Computed values

Q: What does HSE06-D3//r2SCAN+rVV10 give for O3 on the α-cristobalite SiO2(101) facet with 4.9 Si–CH3 moieties per nm² (coverage 0.61 per nm², reacted: CH3O3 (with CH3 from the surface, on Si)) (remark: not checked against measurements; other products may be lower)?
A: The reactive adsorption energy from the gas (negative if exothermic) is -2.91 eV.

Task: estimate the DFT (r2SCAN) result for a Zn atom (bonded to 4 O; 3.60 Å from the defect) at an O vacancy (charge +2; the missing O was bonded to 1 In and 2 Ga; nearest metals In at 2.0 Å, Ga at 2.6 Å, Ga at 2.7 Å, Zn at 3.1 Å and Zn at 3.3 Å) in amorphous In-Ga-Zn-O (In:Ga:Zn = 2:1:1) (remark: such values missed their lab check; a learned potential made the glass; the sign means little, as η is near 1).
Answer: quadrupole coupling C_Q of ⁶⁷Zn 21.4 MHz and field-gradient asymmetry η 0.94

Q: What does RPBE//rev-vdW-DF2 give for the reaction AlH3(N(CH3)3)* → AlH3* + N(CH3)3* on Al/Ni-terminated NiAl(110) precovered with 6.4 Cl per nm² (supercell area of 0.94 nm²) (remark: the search may have missed a lower arrangement of the layer; only an estimate, as no saddle converged; the clean surface's value is doubtful)?
A: The energy of the transition state less that on the clean surface, both relative to the gas is 0.14 eV.

Task: estimate the HSE06 ΔSCF on r2SCAN geometries result for an O atom (neighbours Zn at 1.95 Å (which has 3 O), Zn at 1.98 Å (4 O), In at 2.09 Å (5 O), In at 2.13 Å (6 O); 2.78 Å from the defect) at an O vacancy (charge 0; the missing O was bonded to 2 In and 2 Zn; nearest metals Zn at 1.6 Å, In at 2.0 Å, Zn at 2.2 Å, In at 2.6 Å and Zn at 2.7 Å) in amorphous In-Zn mixed oxide with a molar In-to-Zn ratio of 1:3 (remark: not checked against measurements; a learned potential made the glass; it may ionize in a larger cell).
Answer: core-level O 1s binding-energy shift (relative to its element's mean in the defect-free film) -0.41 eV